First-principles data

At the harmonic transition-state theory on RPBE//rev-vdW-DF2 level, O* + HF* → F* + OH* on Rh(100) (remark: a lower minimum than the products' lies just after the saddle; the saddle is mainly another motion than the bond's breaking) shows a log10 of the reverse rate constant in s⁻¹ at 300 °C, per site at unit coverages of 10.1.
At the harmonic transition-state theory on optB88-vdW//rev-vdW-DF2 level, O* + HF* → F* + OH* on Ir(100) (remark: the same calculation in rev-vdW-DF2 missed its lab check on barriers; a lower minimum than the products' lies just after the saddle; no saddle was found on the path) shows a log10 of the reverse rate constant in s⁻¹ at 300 °C, per site at unit coverages of 10.9.
According to harmonic transition-state theory on RPBE//rev-vdW-DF2, the reaction RuO(cymene)* → Ru(cymene)* + O* on Ru(10-15) precovered with 8.9 O per nm² (1.69 nm² cell, cymene: p-cymene) (remark: the layer rearranges into a lower form than its reference; the layer has a lower arrangement that the search missed; the search may have missed a lower arrangement of the layer) has a log10 of the reverse rate constant in s⁻¹ at 300 °C, per site at unit coverages of 6.8.
According to harmonic transition-state theory on optB88-vdW//rev-vdW-DF2, the TiSi₂(131) surface step SiBrN(CH₃)₂(ad) → SiN(CH₃)₂(ad) + Br(ad) (Strukturbericht C54, Si/Ti-terminated, cell edges a < b < c) (remark: the same calculation in rev-vdW-DF2 missed its lab check on barriers; an earlier saddle may be higher) has a log10 of the reverse rate constant in s⁻¹ at 300 °C, per site at unit coverages of 1.0.
According to harmonic transition-state theory on optB88-vdW//rev-vdW-DF2, SiH₄* + Cl* → SiH₃* + HCl* on Mo(321) (7.2 Cl/nm² precoverage) (surface cell area 1.11 nm²) (remark: the same calculation in rev-vdW-DF2 missed its lab check on clean surfaces' barriers; the barrier may be far too high, as the path may not begin at the reactant's lowest pose; the layer rearranges into a higher form than its reference, and a lower one may exist; the path's real top is probably higher; a lower path, on which other bonds change too, may exist; only an estimate, as no saddle converged) has a log10 of the reverse rate constant in s⁻¹ at 300 °C, per site at unit coverages of -12.1.
At the harmonic transition-state theory on RPBE//rev-vdW-DF2 level, the cleavage of CH₃CCHNCH₃* into CH₃NCHCCH₂* and H* on the Al/Cu-terminated (101) surface of θ-phase CuAl₂ shows a log10 of the reverse rate constant in s⁻¹ at 300 °C, per site at unit coverages of 3.2.